When an ordered monolayer of the sulfonic acid C6H6O3S (R-SO3H → RSO3* + ½ H2, R = phenyl) on bare Co(0001) (4.76 molecules per nm², 2 per cell) is calculated with r2SCAN+rVV10 on rev-vdW-DF2 geometries (remark: not checked against measurements; uncertain by about 0.2 μB), the change in the ferromagnetic slab's spin moment on coating is 0.1 μB per molecule.
When the reaction Al(CH3CH(CH2)CH3)(Cp)* → Al(CH3CH(CH2)CH3)* + (Cp)* on Al/Ir-terminated IrAl(110) is calculated with harmonic transition-state theory on r2SCAN+rVV10//rev-vdW-DF2 (remark: the same calculation in rev-vdW-DF2 missed its lab check on barriers; an adsorbate's ring lies on the surface, and has nearly left its metal; the saddle is mainly another motion than the bond's breaking), the log10 of the forward rate constant in s⁻¹ (200 °C) is 5.2, the log10 of the forward rate constant in s⁻¹ (300 °C) is 6.7 and the log10 of the forward rate constant in s⁻¹ (400 °C) is 7.8.
We ran LAK on r2SCAN geometries on an H atom (of a hydroxyl; nearest O at 0.965 and 2.49 Å; its O has Zn at 1.93 Å (which has 4 O), In at 2.22 Å (7 O)) at interstitial H (charge -1; as a hydroxyl; nearest metals Zn at 2.5 Å, In at 2.6 Å, Zn at 2.9 Å, In at 2.9 Å and Zn at 3.4 Å) in a-InGaZnO (In:Ga:Zn = 1:1:4) (remark: such values missed their lab check, which had only other elements; a learned potential made the glass; metals trap two of the electrons, and in HSE06 such forms are almost never as stable as charge +1; includes a lasting rearrangement of the glass) and found that its quadrupole coupling C_Q of ²H is 0.306 MHz and its field-gradient asymmetry η is 0.07.
We ran B2GP-PLYP-D3(BJ)//ωB97X-D3(BJ) on the gas-phase dissociative electron attachment e⁻ + SiF3(hmds) → SiF3⁻ + hmds (hmds: bis(trimethylsilyl)amido) (remark: not checked against measurements) and found that its thermochemical threshold energy at 0 K is 3.10 eV.
We ran r²SCAN on an O atom (bonded to 2 Ga and 1 Zn; 3.40 Å from the defect) at an O vacancy holding one H (charge +1; as H on metal; the missing O was bonded to 1 Ga and 2 Zn; nearest metals Ga at 1.9 Å, Zn at 1.9 Å, Zn at 2.5 Å, Ga at 3.3 Å and Zn at 3.4 Å) in amorphous In-Ga-Zn oxide (In:Ga:Zn = 1:1:2) (remark: not checked against measurements; a learned potential made the glass; without the cell's charged background, about 0.2 eV higher per unit of positive charge; with the core hole its sign may differ) and found that its initial-state O 1s binding-energy shift (relative to its element's mean in the defect-free film) is 0.89 eV and its initial-state O 1s binding-energy shift (relative to the same atom without the defect) is 0.56 eV.
When a carbon interstitial adjacent to substitutional vanadium on the silicon site in 4H-SiC in P63mc, #186 (4H polytype, charge 0, spin 1/2, on the quasi-cubic site of Si, about Cs symmetry, nucleus: Si with 4 C at 1.85 to 1.89 Å, 3.33 Å from the atom with the most spin, mean of 2 alike) is calculated with HSE06, the net spin on the atom (in its Voronoi cell) is 0.030 electrons, the net s spin on the atom (in its PAW sphere) is 0.007 electrons, the net p spin on the atom (in its PAW sphere) is 0.020 electrons and the net d spin on the atom (in its PAW sphere) is 0.002 electrons.
When the polar Pca2₁ phase of Hf0.5Zr0.5O2 with 6.25 cat.% Al and 6.25 cat.% Ta ((001) thin film, in-plane biaxial strain 0%, one Hf14Zr14Al2Ta2O64 quasirandom supercell, homogeneous ferroelectric switching with the path passing through the tetragonal polymorph) is calculated with r2SCAN+rVV10 (remark: this method missed its lab check; the tetragonal structure is distorted; real films switch at far lower fields), the intrinsic coercive field from the path's steepest slope (forward) is 10.4 MV/cm and the intrinsic coercive field from the path's steepest slope (backward) is 11.8 MV/cm.
When a bilayer of GaSe-type Ga2SSe (S-Ga-Ga-Se from the bottom) on GaSe midway between AbbA BccB and AbbA CaaC stacking (sites lettered from the bottom, anions in capitals, strained to a common lattice) is calculated with optB86b-vdW (remark: not checked against measurements), the electrostatic potential step (vacuum above minus below) is 249.2 mV.